Calculated properties

## amorphous In-Zn-O with In:Zn = 1:5, O atom (bonded to 4 Zn at 1.94 to 2.03 Å), defect-free, quenched sample 3
r²SCAN with semicore states results
remark: such values missed their lab check; a learned potential made the glass
¹⁷O quadrupole coupling C_Q (eQV_zz/h): -2.34 MHz

## amorphous In-Ga-Zn oxide (In:Ga:Zn = 1:3:2), O atom (bonded to 2 Ga and 1 Zn; to 3 Ga and 1 Zn without the defect; 3.20 Å from the defect) at an O vacancy with one H 2.5 Å away (charge -1; as H on metal; the missing O was bonded to 2 In, 1 Ga and 1 Zn; the metals nearest to the vacant site are In at 1.8 Å, In at 1.9 Å, Ga at 2.3 Å, Zn at 2.5 Å and Zn at 3.7 Å)
r2SCAN results
remark: such values missed their lab check; a learned potential made the glass; metals trap two of the electrons, and in HSE06 such forms are almost never as stable as charge +1
¹⁷O quadrupole coupling C_Q (eQV_zz/h): -4.03 MHz
EFG tensor asymmetry: 0.72